Calculated properties

We ran r2SCAN on N at the Σ5 (001) twist grain boundary in fcc Ir (most stable interstitial site, one solute atom per 0.74 nm²) (remark: this method missed its lab check) and found that its segregation energy relative to an interstitial site in bulk Ir (negative = favorable segregation) is -1.57 eV.

We ran transition-state theory on r²SCAN+rVV10 with RPBE's prefactor on a lone Hf ad-atom on Fe(100) (remark: this method missed its lab check on barriers; the prefactor is assumed, and may be tenfold off) and found that its per-path rate constant for adatom exchange with a surface atom at 25 °C is 0.013 s⁻¹, its per-path rate constant for adatom exchange with a surface atom at 100 °C is 8.8 s⁻¹, its per-path rate constant for adatom exchange with a surface atom at 250 °C is 15000 s⁻¹ and its per-path rate constant for adatom exchange with a surface atom at 400 °C is 920000 s⁻¹.

We ran r²SCAN+rVV10 on a loss peak (mostly the symmetric C-H stretch of CH3 bonded to C) in the infrared difference spectrum (after less before, reacting groups only, field normal to the surface, 20 cm-1 line width) of the step O-H* + O-ZnEt* → (O)2Zn* + C2H6 (earlier: ZnEt2 binds at O-H and loses Et as C2H6) on amorphous InGaZnO<sub>4</sub> surface carrying 6.9 × 10¹⁴ OH/cm² (supercell cross-section 1.2 nm²) (remark: such values missed their lab check in r2SCAN+rVV10; one small patch, and a learned potential made the glass; the product may have lower forms) and found that its harmonic vibrational frequency is 2990 1/cm.

When neutral Al–N bond hydrolysis in Al(OH)<sub>2</sub>(H<sub>2</sub>O)–NHAl(OH)<sub>2</sub>(H<sub>2</sub>O) (AlN cluster model) in water (hydrolysis in pure water, 3 additional explicit water molecules) is calculated with DLPNO-CCSD(T)/CBS//B3LYP-D4 plus ωB97M-V/SMD solvation (remark: this method missed its lab check; the change with temperature is unreliable; the metal has fewer neighbors than in many solids, so may react far more easily than its film; the metal may hold too few waters; ωB97M-V's barriers on metals are below measured ones; forms with a further bridge, which can be much lower, were left out), the log10 of the per-bond transition state theory rate in s⁻¹ at 80 °C in pure H2O is 3.8 and the log10 of the per-bond transition state theory rate in s⁻¹ at 160 °C in pure H2O is 3.6.

When F interstitial near the amorphous Al<sub>2</sub>O<sub>3</sub>/amorphous InGaZnO<sub>4</sub> interface (6.3 Å inward from interface 2 in amorphous InGaZnO<sub>4</sub>, bonded to 2 In at q = +1 and to 2 In + 1 Zn at q = -1) is calculated with HISS (remark: one site in one model; includes a wider rearrangement of the stack; involves a charge at which the stack's own anions bond to each other; the defect moves or rebonds away from this site; not converged with the cell's size; its depth differs with its charge; the same calculation in HSE06 missed its lab check), the effective U for charge state 0 is -1.32 eV.

We ran HSE06-D3(BJ)//r²SCAN+rVV10 on the ligand transfer F* + BFCl2 → Cl* + BF2Cl, which hands Cl to a top Li atom (originally bonded to 5 F) on LiF(100) (1.18 nm^2 surface supercell) (remark: r2SCAN+rVV10 missed its lab check on barriers; a higher saddle may lie on the way; a lower path may exist; the saddle covers only a later part of the step) and found that its activation energy from the adsorbed state is 0.56 eV and its apparent activation barrier relative to the separated reactants is -0.52 eV.

We ran HSE06 on r²SCAN geometries on a Zn atom (neighbours O at 1.82, 1.90 and 1.92 Å; nearest metal In at 3.01 Å; 2.4 Å from the defect) at an O vacancy (charge +2; the missing O was bonded to 2 In and 1 Zn; nearest metals In at 2.3 Å, Zn at 2.4 Å, In at 2.6 Å, Zn at 2.9 Å and In at 3.1 Å) in amorphous In-Ga-Zn oxide (In:Ga:Zn = 4:1:1) (remark: such values missed their lab check; a learned potential made the glass) and found that its C_Q(⁶⁷Zn) is 53.5 MHz and its EFG asymmetry parameter η is 0.48.

When a Cl atom (bonded to Si, and to Ni of the surface) of intact adsorbed SiCl2 on bare NiSi(010), in the setting Pnma, whose b is the shortest axis (coverage 0.89 per nm²) is calculated with RPBE ΔSCF on r²SCAN+rVV10 geometries (remark: its lab check passed, but had no case like this; the thin slab distorts; the surface is metastable, as it has a lower form; at best metastable, as a reacted form is lower), the binding energy of the Cl 2p3/2 photoemission line (zero at the Fermi level, calibrated using one measured line) is 199.22 eV.

We ran RPBE ΔSCF on r²SCAN+rVV10 geometries on a surface Ta atom (bonded to 5 N, and to N of the adsorbate; level with the adsorbate-free surface's top heavy atom) beside adsorbed atomic N on clean c-TaN(100) with a distorted structure (adsorbate coverage of 0.65 per nm²) (remark: its lab check passed, but had no case like this; the thin slab distorts; the surface is metastable, as it has a lower form; the slab is probably too thin, so it may be 0.4 eV off; its calibration, in a metal, may not carry over; a bond of the surface opens) and found that its binding energy of the Ta 4f7/2 photoemission line (zero at the Fermi level, calibrated using one measured line) is 22.90 eV.

When the elementary step SiH<sub>2</sub>Cl<sub>2</sub>* → SiHCl<sub>2</sub>* + H* on RuSi(110) (CsCl structure, Ru/Si termination) precovered with 14.4 Si nm⁻² (cell cross-section 0.97 nm^2) is calculated with harmonic transition-state theory on r²SCAN+rVV10//rev-vdW-DF2 (remark: the same calculation in rev-vdW-DF2 missed its lab check on clean surfaces' barriers; the surface itself rearranges), the log₁₀(k_−1/s⁻¹), reverse step, per site with θ = 1 for each reacting adsorbate, T = 300 °C is 2.9.

When the reaction Al-N + H2S → Al-SH + H-N of one molecule with one Al-N bond in glassy AlN (one Al–N bond (1.84 Å, chosen for a low saddle-point energy), Al under attack 4-fold coordinated by N, leaving N 4-fold by Al at 87°, 119° and 125° to the bond) is calculated with r²SCAN+rVV10 (remark: a learned potential made the glass; other bonds change too; the attacked bond doesn't fully break), the zero-point vibrational energy (ZPVE) correction to the saddle-point energy relative to the free molecule and the gas-free glass is 0.09 eV and the ΔE<sub>ZPE</sub> for the reaction (starting from the free gas and the empty glass) is 0.21 eV.

We ran TASK on a Si vacancy near the Al<sub>2</sub>O<sub>3</sub>/Si(001) interface (1.8 Å into the Si from interface 2, the lower (001) face of Si against Al2O3, at a site bonded to 4 Si) (remark: one site in one model; a nearby site is lower; a lower state of another sort isn't counted; includes a wider rearrangement of the stack; the carrier is trapped on other atoms nearby; the same calculation in HSE06 missed its lab check) and found that its E<sub>t</sub> − E<sub>v</sub> (-1/-2), Si is 0.95 eV.

When CH<sub>2</sub>C(CH)NCCHN* → CH<sub>2</sub>C(C)NCCHN* + H* on Co/Si-terminated CoSi<sub>2</sub>(110) is calculated with rev-vdW-DF2 (remark: this method missed its lab check), the activation energy from the adsorbed reactant is 1.51 eV.

When an initially clean α-MoO<sub>3</sub>(010) slab in which 0.8 oxygen atoms per nm² have each been exchanged for 2 Cl (1.29 nm^2 surface supercell) is calculated with RPBE//r²SCAN+rVV10 (remark: a rebuilt layer, which a real surface needn't reach; the slab may be too thin), the ΔV<sub>vac</sub> relative to the unmodified surface, referenced to the bulk-like potential in the slab interior is -0.19 eV.

When Ca on Ta's site in Ta4N5 in I4/m is calculated with RPBE on r²SCAN geometries (remark: not checked against measurements), the heat of solution of calcium (references: bulk Ca and bulk Ta) is 0.71 eV.

We ran LAK on r²SCAN geometries on an O atom (bonded to 1 In, 1 Ga and 2 Zn; 3.26 Å from the defect) at an O vacancy with one H 2.6 Å away (charge -1; as H on metal; the missing O was bonded to 3 In and 1 Zn; the metals nearest to the vacant site are In at 1.8 Å, Zn at 2.3 Å, In at 2.3 Å, In at 2.6 Å and Zn at 2.8 Å) in amorphous In-Ga-Zn oxide (In:Ga:Zn = 2:1:3) (remark: such values missed their lab check; a learned potential made the glass; it may ionize in a larger cell; metals trap two of the electrons, and in HSE06 such forms are almost never as stable as charge +1) and found that its ¹⁷O C_Q is 2.57 MHz.